Simulation summary

| Formula | Symmetry | System | Method | Remark | Result |
|---|---|---|---|---|---|
| ordered PbHf0.5Ti0.5O3 | Fm-3m, #225 | (001) biaxial strain, ε = -0.75% | GGA-PBEsol | - | energy difference ΔE with respect to the unstrained lattice 1.846 meV per atom; direction-averaged in-plane stress σip (positive for tension) -2.863 GPa |
| wurtzite aluminum nitride | P63mc, #186 | -2.25% [11-20] uniaxial strain | MEAM (force field) | - | energy difference ΔE with respect to the unstrained lattice 3.455 meV per atom; longitudinal stress in uniaxial tension (+) or compression (−) -4.893 GPa |
| NiCu4 | R-3m, #166 | shear strain of +2.4% between the [1-100] and [0001] directions | MACE-MPA-0 (machine-learned potential) | - | energy difference ΔE with respect to the unstrained lattice 0.917 meV per atom; shear stress component 1.023 GPa |
| SbBN2 | C2/m | -2.4% biaxial strain in the (100) plane | rVV10 | - | energy difference ΔE with respect to the unstrained lattice 19.76 meV per atom; direction-averaged in-plane stress σip (positive for tension) -9.642 GPa |
| hafnium tetrachloride (HfCl4) | P2/c, #13 | (001) biaxial strain, ε = +1.5% | DFT-LDA | - | energy difference ΔE with respect to the unstrained lattice 1.007 meV per atom; direction-averaged in-plane stress σip (positive for tension) 0.398 GPa |
| RuNi2Cu2 | C2/m, #12 | (100) biaxial strain, ε = -3% | CHGNet 0.3.0 (machine-learned potential) | - | energy difference ΔE with respect to the unstrained lattice 17.32 meV per atom; direction-averaged in-plane stress σip (positive for tension) -8.182 GPa |
| BiSn | Fm-3m, #225 | +2% [110] uniaxial strain | PET-OMAD-S (machine-learned potential) | - | energy difference ΔE with respect to the unstrained lattice 1.366 meV per atom; longitudinal stress in uniaxial tension (+) or compression (−) 0.701 GPa |
| SnGe2SeTe2 | P3m1, #156 | (0001) biaxial strain, ε = +0.75% | GGA-PBEsol | - | energy difference ΔE with respect to the unstrained lattice 0.841 meV per atom; direction-averaged in-plane stress σip (positive for tension) 0.710 GPa |
| Hf2Ta3WC6 | C2, #5 | +1% [100] uniaxial strain | SevenNet-l3i5 (machine-learned potential) | - | energy difference ΔE with respect to the unstrained lattice 1.181 meV per atom; longitudinal stress in uniaxial tension (+) or compression (−) 3.291 GPa |
| PdAuPb4 | I422, #97 | +2.4% equibiaxial strain in (001), other strain components zero | EAM (force field) | doubtful: it relaxed to a cell whose proportions differ from the given one's by over 8% | energy difference ΔE with respect to the unstrained lattice 9.920 meV per atom; direction-averaged in-plane stress σip (positive for tension) 2.446 GPa |
| hexagonal tantalum diboride | - | shear strain of +2.25% between the [11-20] and [1-100] directions | PET-MAD-S 1.6 (machine-learned potential) | - | energy difference ΔE with respect to the unstrained lattice 2.906 meV per atom; shear stress component 4.499 GPa |
| ordered Ta0.5Nb0.5WMo | Amm2, #38 | +1.6% equibiaxial strain in (100), other strain components zero | MACE-MPA-0 (machine-learned potential) | - | energy difference ΔE with respect to the unstrained lattice 17.84 meV per atom; direction-averaged in-plane stress σip (positive for tension) 10.26 GPa |
| alpha-cesium antimony chloride | P321, #150 | (11-20) biaxial strain, ε = -2.25% | SevenNet-0+D3(BJ) (machine-learned potential) | - | energy difference ΔE with respect to the unstrained lattice 1.700 meV per atom; direction-averaged in-plane stress σip (positive for tension) -0.351 GPa |
| MoSeTe | R3m, #160 | +2% equibiaxial strain in (0001), other strain components zero | PET-OMat-S+D3(BJ) (machine-learned potential) | - | energy difference ΔE with respect to the unstrained lattice 10.08 meV per atom; direction-averaged in-plane stress σip (positive for tension) 3.641 GPa |
| Y2Ga2AlInN6 | P1 | +0.75% uniaxial strain along [001] | PET-OMAD-S (machine-learned potential) | - | energy difference ΔE with respect to the unstrained lattice 0.343 meV per atom; longitudinal stress in uniaxial tension (+) or compression (−) 1.060 GPa |
| Nb2MnCoSb2 | R3m | +3% uniaxial strain along [11-20] | SevenNet-0 (machine-learned potential) | - | energy difference ΔE with respect to the unstrained lattice 3.348 meV per atom; longitudinal stress in uniaxial tension (+) or compression (−) 1.862 GPa |
| zincblende Si0.5Ge0.5 | - | shear strain of +3.6% between the [110] and [001] directions | r²SCAN | - | energy difference ΔE with respect to the unstrained lattice 6.638 meV per atom; shear stress component 2.770 GPa |
| ordered Ti0.5Zr0.5S2 | P-3m1, #164 | (0001) biaxial strain, ε = +2.4% | DFT-LDA | - | energy difference ΔE with respect to the unstrained lattice 11.62 meV per atom; direction-averaged in-plane stress σip (positive for tension) 3.903 GPa |
| tetragonal perovskite lead titanate | - | (100) biaxial strain, ε = +3.6% | MS2 | doubtful: it includes the strain energy of another functional's geometry | energy difference ΔE with respect to the unstrained lattice 11.87 meV per atom |
| IrMoO5 | Amm2 | +1.6% biaxial strain in the (001) plane, other dimensions held | SevenNet-0 (machine-learned potential) | - | energy difference ΔE with respect to the unstrained lattice 10.08 meV per atom; direction-averaged in-plane stress σip (positive for tension) 7.021 GPa |
| V3B4 | Immm, #71 | (001) biaxial strain, ε = -0.8% | MACE-MPA-0 (machine-learned potential) | - | energy difference ΔE with respect to the unstrained lattice 2.715 meV per atom; direction-averaged in-plane stress σip (positive for tension) -6.436 GPa |
| 8H-zinc sulfide | - | -4.5% equibiaxial strain in (0001), other strain components zero | Stillinger-Weber (force field) | - | energy difference ΔE with respect to the unstrained lattice 81.21 meV per atom; direction-averaged in-plane stress σip (positive for tension) -20.36 GPa |
| Heusler LaAg2In | - | +3% equibiaxial strain in (110), other strain components zero | PET-MAD-S 1.6 (machine-learned potential) | - | energy difference ΔE with respect to the unstrained lattice 16.59 meV per atom; direction-averaged in-plane stress σip (positive for tension) 3.491 GPa |
| CoNi2Si6 | Immm, #71 | (001) biaxial strain, ε = -1.6% | MACE-MPA-0 (machine-learned potential) | - | energy difference ΔE with respect to the unstrained lattice 6.488 meV per atom; direction-averaged in-plane stress σip (positive for tension) -5.074 GPa |
| W4Mo3 | C2/m, #12 | -0.75% [001] uniaxial strain | EAM (force field) | - | energy difference ΔE with respect to the unstrained lattice 1.038 meV per atom; longitudinal stress in uniaxial tension (+) or compression (−) -2.802 GPa |
| MgZnO2 | P4/mmm | -1% uniaxial strain along [100] | PET-OMAD-S (machine-learned potential) | - | energy difference ΔE with respect to the unstrained lattice 0.801 meV per atom; longitudinal stress in uniaxial tension (+) or compression (−) -2.757 GPa |
| Mn2AlB2 MAB phase | Cmmm | -2.4% uniaxial strain along [100] | CHGNet 0.3.0 (machine-learned potential) | - | energy difference ΔE with respect to the unstrained lattice 2.922 meV per atom; longitudinal stress in uniaxial tension (+) or compression (−) -3.727 GPa |
| rocksalt magnesium sulfide | - | shear strain of +5.4% between the [001] and [110] directions | PET-MAD-S 1.6 (machine-learned potential) | - | energy difference ΔE with respect to the unstrained lattice 9.001 meV per atom; shear stress component 3.047 GPa |
| CdSnF6 | R-3, #148 | (0001) biaxial strain, ε = +1.5% | DFT-LDA | doubtful: it relaxed to a cell whose proportions differ from the given one's by over 8% | energy difference ΔE with respect to the unstrained lattice 0.687 meV per atom; direction-averaged in-plane stress σip (positive for tension) 0.561 GPa |
| quartz (silica) | P3221, #154 | (0001) biaxial strain, ε = -1% | non-SCC DFTB (tight binding) | - | energy difference ΔE with respect to the unstrained lattice 0.597 meV per atom; direction-averaged in-plane stress σip (positive for tension) -0.795 GPa |
| ordered GaSe0.5S0.5 | P-6m2, #187 | -2.4% uniaxial deformation along [11-20], cell otherwise fixed | PET-MAD-S 1.6+D3(BJ) (machine-learned potential) | - | energy difference ΔE with respect to the unstrained lattice 4.862 meV per atom; longitudinal stress in uniaxial tension (+) or compression (−) -2.909 GPa |
| MoSSe | - | atomically thin sheet, biaxial strain ε∥ = -1% | rSCAN | - | energy difference ΔE with respect to the unstrained lattice 3.194 meV per atom; avg. in-plane σ2D (tension > 0) -1.651 N/m |